Computed values

binary-encounter-Bethe (BEB) theory on Hartree-Fock orbitals with an ωB97M-V threshold run on gaseous AlH2(OH), name: dihydrido(hydroxo)aluminium (remark: not checked against measurements) finished: Maxwellian-averaged ionization rate coefficient at an electron temperature of 2 eV = 1e-16 m³/s, Maxwellian-averaged ionization rate coefficient at an electron temperature of 3 eV = 9.7e-16 m³/s, Maxwellian-averaged ionization rate coefficient at an electron temperature of 5 eV = 7e-15 m³/s, Maxwellian-averaged ionization rate coefficient at an electron temperature of 10 eV = 3.8e-14 m³/s
binary-encounter-Bethe (BEB) theory on Hartree-Fock orbitals with an ωB97M-V threshold run on gaseous SOI2, name: diiodooxosulfur (remark: not checked against measurements) finished: Maxwellian-averaged ionization rate coefficient at an electron temperature of 2 eV = 6.3e-16 m³/s, Maxwellian-averaged ionization rate coefficient at an electron temperature of 3 eV = 4.6e-15 m³/s, Maxwellian-averaged ionization rate coefficient at an electron temperature of 5 eV = 2.6e-14 m³/s, Maxwellian-averaged ionization rate coefficient at an electron temperature of 10 eV = 1.2e-13 m³/s
binary-encounter-Bethe (BEB) theory on Hartree-Fock orbitals with an ωB97M-V threshold run on gaseous Al(hfac), name: (hexafluoroacetylacetonato)aluminium (remark: not checked against measurements) finished: Maxwellian-averaged ionization rate coefficient at an electron temperature of 2 eV = 5.7e-16 m³/s, Maxwellian-averaged ionization rate coefficient at an electron temperature of 3 eV = 3.4e-15 m³/s, Maxwellian-averaged ionization rate coefficient at an electron temperature of 5 eV = 1.8e-14 m³/s, Maxwellian-averaged ionization rate coefficient at an electron temperature of 10 eV = 9.3e-14 m³/s
binary-encounter-Bethe (BEB) theory on Hartree-Fock orbitals with an ωB97M-V threshold run on gaseous MoOCl(NMe2), name: chloro(dimethylamido)oxomolybdenum (remark: not checked against measurements; Hartree-Fock's electronic state may differ from DFT's; a ground state's spin is unsure) finished: Maxwellian-averaged ionization rate coefficient at an electron temperature of 2 eV = 3.7e-16 m³/s, Maxwellian-averaged ionization rate coefficient at an electron temperature of 3 eV = 2.8e-15 m³/s, Maxwellian-averaged ionization rate coefficient at an electron temperature of 5 eV = 1.9e-14 m³/s, Maxwellian-averaged ionization rate coefficient at an electron temperature of 10 eV = 1e-13 m³/s